{"formula": "amorphous mixed oxide of indium, gallium and zinc in the atomic proportions 3:1:1", "case": "O atom (neighbours Ga at 1.88 Å (which has 4 O), In at 2.10 Å (4 O), In at 2.12 Å (5 O); 2.56 Å from the defect) at an O vacancy (charge +2; the missing O was bonded to 3 In; nearest metals In at 2.6 Å, In at 2.6 Å, In at 2.7 Å, In at 3.1 Å and In at 3.5 Å), 1 eV broadening, energy scale calibrated to ZnO's measured peak", "xc": "r2SCAN with a full core hole", "remark": "such values missed their lab check; a learned potential made the glass", "rising-edge energy at 0.25 Mb in the O K-edge absorption spectrum [eV]": 531.71, "normalized first moment of the O K-edge XAS spectrum over 528–548 eV [eV]": 538.28, "position of the 1st of 4 absorption peaks at the O K edge [eV]": 533.1, "hν at the 2nd of 4 O K-edge absorption maxima [eV]": 539.9, "photon energy at the 3rd of 4 O K-edge absorption maxima [eV]": 542.1, "O K-edge XANES peak energy (peak 4 of 4) [eV]": 545.3}
{"formula": "amorphous-phase In2O3", "case": "O atom (neighbours In at 2.08 Å (which has 5 O), In at 2.12 Å (6 O), In at 2.14 Å (6 O)), defect-free, quenched sample 2, 1 eV broadening, energy scale calibrated to ZnO's measured peak", "xc": "r2SCAN with half a core hole", "remark": "such values missed their lab check; a learned potential made the glass", "rising-edge energy at 0.25 Mb in the O K-edge absorption spectrum [eV]": 530.96, "normalized first moment of the O K-edge XAS spectrum over 528–548 eV [eV]": 538.10, "position of the 1st of 4 absorption peaks at the O K edge [eV]": 533.7, "hν at the 2nd of 4 O K-edge absorption maxima [eV]": 537.7, "photon energy at the 3rd of 4 O K-edge absorption maxima [eV]": 540.9, "O K-edge XANES peak energy (peak 4 of 4) [eV]": 547.2}
{"formula": "amorphous In-Ga-Zn oxide (In:Ga:Zn = 1:3:6)", "case": "mean spectrum of 8 random O atoms, defect-free, quenched sample 3, 1 eV broadening, energy scale calibrated to ZnO's measured peak", "xc": "LAK with a full core hole on r2SCAN geometries", "remark": "such values missed their lab check; a learned potential made the glass", "rising-edge energy at 0.25 Mb in the O K-edge absorption spectrum [eV]": 532.25, "normalized first moment of the O K-edge XAS spectrum over 528–548 eV [eV]": 538.61, "position of the 1st of 2 absorption peaks at the O K edge [eV]": 534.6, "hν at the 2nd of 2 O K-edge absorption maxima [eV]": 537.7}
{"formula": "amorphous-phase Ga2O3", "case": "O atom (neighbours Ga at 1.85 Å (which has 5 O), Ga at 1.85 Å (5 O), Ga at 1.96 Å (5 O)), defect-free, quenched sample 2, 1 eV broadening, energy scale calibrated to ZnO's measured peak", "xc": "r2SCAN with a full core hole", "remark": "such values missed their lab check; a learned potential made the glass", "rising-edge energy at 0.25 Mb in the O K-edge absorption spectrum [eV]": 532.78, "normalized first moment of the O K-edge XAS spectrum over 528–548 eV [eV]": 539.28, "position of the 1st of 3 absorption peaks at the O K edge [eV]": 534.5, "hν at the 2nd of 3 O K-edge absorption maxima [eV]": 539.3, "photon energy at the 3rd of 3 O K-edge absorption maxima [eV]": 547.0}
{"formula": "amorphous mixed oxide of indium, gallium and zinc in the atomic proportions 4:1:1", "case": "O atom (neighbours In at 2.02 Å (which has 4 O), In at 2.06 Å (5 O), In at 2.23 Å (6 O)), defect-free, quenched sample 1, 1 eV broadening, energy scale calibrated to ZnO's measured peak", "xc": "r2SCAN with half a core hole", "remark": "such values missed their lab check; a learned potential made the glass", "rising-edge energy at 0.25 Mb in the O K-edge absorption spectrum [eV]": 530.89, "normalized first moment of the O K-edge XAS spectrum over 528–548 eV [eV]": 538.20, "position of the 1st of 3 absorption peaks at the O K edge [eV]": 534.5, "hν at the 2nd of 3 O K-edge absorption maxima [eV]": 536.4, "photon energy at the 3rd of 3 O K-edge absorption maxima [eV]": 543.4}
{"formula": "amorphous mixed oxide of indium, gallium and zinc in the atomic proportions 1:1:2", "case": "mean spectrum of 8 random O atoms, defect-free, quenched sample 1, 1 eV broadening, energy scale calibrated to ZnO's measured peak", "xc": "r2SCAN with a full core hole", "remark": "such values missed their lab check; a learned potential made the glass", "rising-edge energy at 0.25 Mb in the O K-edge absorption spectrum [eV]": 531.98, "normalized first moment of the O K-edge XAS spectrum over 528–548 eV [eV]": 538.61, "E_peak of the O K-edge absorption (single peak) [eV]": 534.4}
{"formula": "amorphous InGaZnO4 with a low mass density of 5.53 g cm⁻³", "case": "O atom (neighbours Ga at 1.80 Å (which has 4 O), Zn at 2.06 Å (4 O), In at 2.17 Å (6 O)), defect-free, quenched sample 1, 1 eV broadening, energy scale calibrated to ZnO's measured peak", "xc": "r2SCAN with half a core hole", "remark": "such values missed their lab check; a learned potential made the glass", "rising-edge energy at 0.25 Mb in the O K-edge absorption spectrum [eV]": 531.67, "normalized first moment of the O K-edge XAS spectrum over 528–548 eV [eV]": 538.51, "position of the 1st of 3 absorption peaks at the O K edge [eV]": 534.7, "hν at the 2nd of 3 O K-edge absorption maxima [eV]": 538.5, "photon energy at the 3rd of 3 O K-edge absorption maxima [eV]": 544.9}
{"formula": "amorphous mixed oxide of indium, gallium and zinc in the atomic proportions 2:2:1", "case": "O atom (of a hydroxyl; neighbours Ga at 1.86 Å (which has 4 O), Ga at 1.92 Å (6 O); H at 0.996 Å; 1.0 Å from the defect) at interstitial H (charge +1; as a hydroxyl; nearest metals Ga at 2.3 Å, Ga at 2.4 Å, Ga at 2.6 Å, Zn at 2.7 Å and In at 2.7 Å), 1 eV broadening, energy scale calibrated to ZnO's measured peak", "xc": "LAK with a full core hole on r2SCAN geometries", "remark": "such values missed their lab check; a learned potential made the glass", "rising-edge energy at 0.25 Mb in the O K-edge absorption spectrum [eV]": 534.32, "normalized first moment of the O K-edge XAS spectrum over 528–548 eV [eV]": 539.93, "E_peak of the O K-edge absorption (single peak) [eV]": 538.2}
{"formula": "a-InZnO (In:Zn = 1:3)", "case": "O atom (neighbours Zn at 2.00 Å (which has 4 O), Zn at 2.02 Å (4 O), Zn at 2.13 Å (4 O), In at 2.16 Å (5 O)), defect-free, quenched sample 1, 1 eV broadening, energy scale calibrated to ZnO's measured peak", "xc": "r2SCAN with a full core hole", "remark": "such values missed their lab check; a learned potential made the glass", "rising-edge energy at 0.25 Mb in the O K-edge absorption spectrum [eV]": 531.92, "normalized first moment of the O K-edge XAS spectrum over 528–548 eV [eV]": 538.28, "position of the 1st of 2 absorption peaks at the O K edge [eV]": 533.8, "hν at the 2nd of 2 O K-edge absorption maxima [eV]": 535.7}
{"formula": "a-InGaO (In:Ga = 3:1)", "case": "O atom (neighbours In at 2.08 Å (which has 5 O), In at 2.08 Å (5 O), In at 2.13 Å (6 O)), defect-free, quenched sample 2, 1 eV broadening, energy scale calibrated to ZnO's measured peak", "xc": "r2SCAN with a full core hole", "remark": "such values missed their lab check; a learned potential made the glass", "rising-edge energy at 0.25 Mb in the O K-edge absorption spectrum [eV]": 531.30, "normalized first moment of the O K-edge XAS spectrum over 528–548 eV [eV]": 538.40, "position of the 1st of 3 absorption peaks at the O K edge [eV]": 532.8, "hν at the 2nd of 3 O K-edge absorption maxima [eV]": 539.6, "photon energy at the 3rd of 3 O K-edge absorption maxima [eV]": 543.7}
{"formula": "amorphous mixed oxide of indium, gallium and zinc in the atomic proportions 2:1:2", "case": "O atom (neighbours In at 2.13 Å (which has 5 O), In at 2.20 Å (6 O), In at 2.22 Å (5 O), In at 2.52 Å (6 O); 2.34 Å from the defect) at an O vacancy (charge +2; the missing O was bonded to 3 In and 1 Zn; nearest metals In at 2.1 Å, Zn at 2.1 Å, In at 2.3 Å, In at 2.7 Å and In at 3.3 Å), 1 eV broadening, energy scale calibrated to ZnO's measured peak", "xc": "r2SCAN with half a core hole", "remark": "such values missed their lab check; a learned potential made the glass", "rising-edge energy at 0.25 Mb in the O K-edge absorption spectrum [eV]": 530.70, "normalized first moment of the O K-edge XAS spectrum over 528–548 eV [eV]": 538.21, "position of the 1st of 4 absorption peaks at the O K edge [eV]": 532.7, "hν at the 2nd of 4 O K-edge absorption maxima [eV]": 535.5, "photon energy at the 3rd of 4 O K-edge absorption maxima [eV]": 538.5, "O K-edge XANES peak energy (peak 4 of 4) [eV]": 542.6}
{"formula": "amorphous In-Ga-Zn oxide (In:Ga:Zn = 2:1:1)", "case": "O atom (neighbours Zn at 1.97 Å (which has 4 O), In at 2.06 Å (5 O), In at 2.12 Å (5 O)), defect-free, quenched sample 1, 1 eV broadening, energy scale calibrated to ZnO's measured peak", "xc": "r2SCAN with half a core hole", "remark": "such values missed their lab check; a learned potential made the glass", "rising-edge energy at 0.25 Mb in the O K-edge absorption spectrum [eV]": 531.11, "normalized first moment of the O K-edge XAS spectrum over 528–548 eV [eV]": 538.19, "position of the 1st of 4 absorption peaks at the O K edge [eV]": 533.1, "hν at the 2nd of 4 O K-edge absorption maxima [eV]": 537.1, "photon energy at the 3rd of 4 O K-edge absorption maxima [eV]": 539.6, "O K-edge XANES peak energy (peak 4 of 4) [eV]": 543.3}
{"formula": "amorphous mixed oxide of indium, gallium and zinc in the atomic proportions 1:1:4", "case": "O atom (neighbours Zn at 2.01 Å (which has 4 O), Zn at 2.02 Å (4 O), Zn at 2.05 Å (4 O), Zn at 2.07 Å (4 O); 1.93 Å from the defect) at an O vacancy (charge +2; the missing O was bonded to 4 Zn; nearest metals Zn at 2.0 Å, Zn at 2.1 Å, Zn at 2.2 Å, Zn at 2.8 Å and Zn at 3.3 Å), 1 eV broadening, energy scale calibrated to ZnO's measured peak", "xc": "LAK with a full core hole on r2SCAN geometries", "remark": "such values missed their lab check; a learned potential made the glass", "rising-edge energy at 0.25 Mb in the O K-edge absorption spectrum [eV]": 531.41, "normalized first moment of the O K-edge XAS spectrum over 528–548 eV [eV]": 538.45, "position of the 1st of 3 absorption peaks at the O K edge [eV]": 534.4, "hν at the 2nd of 3 O K-edge absorption maxima [eV]": 538.4, "photon energy at the 3rd of 3 O K-edge absorption maxima [eV]": 542.3}
{"formula": "amorphous mixed oxide of indium, gallium and zinc in the atomic proportions 5:1:3", "case": "O atom (neighbours In at 2.11 Å (which has 5 O), In at 2.15 Å (6 O), In at 2.31 Å (6 O)), defect-free, quenched sample 1, 1 eV broadening, energy scale calibrated to ZnO's measured peak", "xc": "r2SCAN with a full core hole", "remark": "such values missed their lab check; a learned potential made the glass", "rising-edge energy at 0.25 Mb in the O K-edge absorption spectrum [eV]": 531.31, "normalized first moment of the O K-edge XAS spectrum over 528–548 eV [eV]": 537.93, "position of the 1st of 2 absorption peaks at the O K edge [eV]": 532.9, "hν at the 2nd of 2 O K-edge absorption maxima [eV]": 536.1}
{"formula": "amorphous mixed oxide of indium, gallium and zinc in the atomic proportions 4:2:3", "case": "O atom (neighbours Ga at 1.90 Å (which has 5 O), Ga at 1.93 Å (5 O), Zn at 1.95 Å (4 O), In at 2.28 Å (6 O)), defect-free, quenched sample 1, 1 eV broadening, energy scale calibrated to ZnO's measured peak", "xc": "r2SCAN with a full core hole", "remark": "such values missed their lab check; a learned potential made the glass", "rising-edge energy at 0.25 Mb in the O K-edge absorption spectrum [eV]": 532.79, "normalized first moment of the O K-edge XAS spectrum over 528–548 eV [eV]": 538.80, "position of the 1st of 2 absorption peaks at the O K edge [eV]": 534.8, "hν at the 2nd of 2 O K-edge absorption maxima [eV]": 538.6}
{"formula": "amorphous In-Ga-Zn oxide (In:Ga:Zn = 5:1:6)", "case": "O atom (neighbours Ga at 1.89 Å (which has 4 O), Zn at 2.04 Å (4 O), In at 2.13 Å (6 O), In at 2.44 Å (6 O)), defect-free, quenched sample 1, 1 eV broadening, energy scale calibrated to ZnO's measured peak", "xc": "LAK with a full core hole on r2SCAN geometries", "remark": "such values missed their lab check; a learned potential made the glass", "rising-edge energy at 0.25 Mb in the O K-edge absorption spectrum [eV]": 532.14, "normalized first moment of the O K-edge XAS spectrum over 528–548 eV [eV]": 538.39, "position of the 1st of 3 absorption peaks at the O K edge [eV]": 534.2, "hν at the 2nd of 3 O K-edge absorption maxima [eV]": 537.2, "photon energy at the 3rd of 3 O K-edge absorption maxima [eV]": 543.6}
{"formula": "amorphous mixed oxide of indium, gallium and zinc in the atomic proportions 1:3:2", "case": "O atom (neighbours Zn at 1.96 Å (which has 5 O), Zn at 2.05 Å (5 O), Zn at 2.05 Å (5 O), In at 2.11 Å (6 O)), defect-free, quenched sample 3, 1 eV broadening, energy scale calibrated to ZnO's measured peak", "xc": "r2SCAN with a full core hole", "remark": "such values missed their lab check; a learned potential made the glass", "rising-edge energy at 0.25 Mb in the O K-edge absorption spectrum [eV]": 531.94, "normalized first moment of the O K-edge XAS spectrum over 528–548 eV [eV]": 538.66, "position of the 1st of 3 absorption peaks at the O K edge [eV]": 534.0, "hν at the 2nd of 3 O K-edge absorption maxima [eV]": 537.8, "photon energy at the 3rd of 3 O K-edge absorption maxima [eV]": 540.3}
{"formula": "amorphous mixed oxide of indium, gallium and zinc in the atomic proportions 3:1:2", "case": "O atom (neighbours Ga at 1.81 Å (which has 5 O), Zn at 2.01 Å (4 O), In at 2.09 Å (6 O), In at 2.48 Å (6 O)), defect-free, quenched sample 2, 1 eV broadening, energy scale calibrated to ZnO's measured peak", "xc": "LAK with a full core hole on r2SCAN geometries", "remark": "such values missed their lab check; a learned potential made the glass", "rising-edge energy at 0.25 Mb in the O K-edge absorption spectrum [eV]": 532.29, "normalized first moment of the O K-edge XAS spectrum over 528–548 eV [eV]": 538.92, "position of the 1st of 4 absorption peaks at the O K edge [eV]": 535.7, "hν at the 2nd of 4 O K-edge absorption maxima [eV]": 539.5, "photon energy at the 3rd of 4 O K-edge absorption maxima [eV]": 541.9, "O K-edge XANES peak energy (peak 4 of 4) [eV]": 544.8}
{"formula": "a-InGaO (In:Ga = 1:1)", "case": "O atom (neighbours Ga at 1.85 Å (which has 5 O), In at 2.01 Å (5 O), In at 2.25 Å (6 O)), defect-free, quenched sample 1, 1 eV broadening, energy scale calibrated to ZnO's measured peak", "xc": "r2SCAN with a full core hole", "remark": "such values missed their lab check; a learned potential made the glass", "rising-edge energy at 0.25 Mb in the O K-edge absorption spectrum [eV]": 531.44, "normalized first moment of the O K-edge XAS spectrum over 528–548 eV [eV]": 538.50, "position of the 1st of 5 absorption peaks at the O K edge [eV]": 534.1, "hν at the 2nd of 5 O K-edge absorption maxima [eV]": 536.3, "photon energy at the 3rd of 5 O K-edge absorption maxima [eV]": 538.9, "O K-edge XANES peak energy (peak 4 of 5) [eV]": 541.1}
{"formula": "amorphous In-Zn oxide (In:Zn = 1:1)", "case": "random O atom, defect-free", "xc": "LAK with a full core hole on r2SCAN geometries", "remark": "such values missed their lab check; a learned potential made the glass", "mean O K-edge absorption onset over 32 sites (cross-section threshold 0.25 Mb, 1 eV broadening, calibrated to the measured ZnO peak) [eV]": 531.56, "min E_onset of the O K edge (32 sites, σ_abs = 0.25 Mb, broadening 1 eV, aligned to exp. ZnO peak) [eV]": 530.71, "onset energy E_onset of the O K absorption edge at 0.25 Mb (largest of 32 site values, 1 eV broadening, calibrated against the measured ZnO peak) [eV]": 532.29, "1σ(E_onset) for O K-edge absorption over 32 sites [eV]": 0.41, "mean O K-edge onset energy of the 10 sites coordinated by 2 In and 2 Zn (at a cross section of 0.25 Mb, 1 eV broadening, aligned to the experimental ZnO peak) [eV]": 531.81, "mean O K-edge onset energy of the 9 sites coordinated by 3 In and 1 Zn (at a cross section of 0.25 Mb, 1 eV broadening, aligned to the experimental ZnO peak) [eV]": 531.49}
{"formula": "amorphous In-Ga-Zn oxide (In:Ga:Zn = 1:2:1)", "case": "O atom (neighbours Ga at 1.93 Å (which has 4 O), Ga at 2.09 Å (6 O), In at 2.14 Å (6 O), In at 2.33 Å (6 O)), defect-free, quenched sample 3, 1 eV broadening, energy scale calibrated to ZnO's measured peak", "xc": "r2SCAN with a full core hole", "remark": "such values missed their lab check; a learned potential made the glass", "rising-edge energy at 0.25 Mb in the O K-edge absorption spectrum [eV]": 532.25, "normalized first moment of the O K-edge XAS spectrum over 528–548 eV [eV]": 538.46, "position of the 1st of 2 absorption peaks at the O K edge [eV]": 534.4, "hν at the 2nd of 2 O K-edge absorption maxima [eV]": 539.7}